We ran transition-state theory on r²SCAN+rVV10 (no better than guessing on published processes) on the initial uptake of bis(ethylbenzene)molybdenum after the inhibitor pyridine (100 Pa; a layer with a one-molecule gap in each cell wherever it stays) on bare TiN(100) vs. amorphous Al2O3 (7.2 OH nm⁻²) (at 10 Pa precursor) (remark: this method missed its lab check on sticking probabilities; first steps on ideal surfaces, not a film's selectivity; one patch of a glass that a learned potential made; the slab has a lower form; this approach missed its lab check on selectivity; uptake on Al2O3 may be too low; uptake on TiN(100) is rough) and found that its log10 of the uptake rate on TiN(100) over that on Al2O3 (150 °C) is -12.5.